Simulation summary

compound	functional	remark	Schottky barrier height for electrons [eV]	Schottky barrier height for holes [eV]
ZrC on α-Ga2O3(0001)	r2SCAN with HSE06 band edges	this method failed its lab check	-0.25	4.88
rhombohedral GaF3(10-14) covered by cubic Au(110)	r2SCAN+rVV10 with HSE06 band edges	this method failed a lab check: a barrier's change between two metals on one substrate	1.90	5.86
tetragonal WO3(001) covered by rhombohedral Sb(0001)	r2SCAN+rVV10 with HSE06 band edges	this method failed a lab check: a barrier's change between two metals on one substrate	-0.21	1.87
orthorhombic TlF(001) covered by orthorhombic Ir3Si4(100)	r2SCAN+rVV10 with HSE06 band edges	this method failed a lab check: a barrier's change between two metals on one substrate	0.50	3.00
Hf2Si contact to Si(001), with Te segregated at the interface	r2SCAN with HSE06 band edges	this method failed its lab check	0.29	0.83
Co contact to CdZnTe2(110)	r2SCAN with HSE06 band edges	this method failed a lab check: a barrier's change between two contacts on one III–V crystal; this method failed a lab check: a barrier's change between two nitrides or other such compounds on Si or Ge	0.53	0.95
Pnma TiSi(210) on I4/mmm Ca2ZnN2(001)	r2SCAN+rVV10 with HSE06 band edges	this method failed a lab check: a barrier's change between two metals on one substrate	0.24	1.35
Cmcm ZrSi2(010) on Pbam PbZrO3(001)	r2SCAN+rVV10 with HSE06 band edges	this method failed a lab check: a barrier's change between two metals on one substrate	0.43	3.10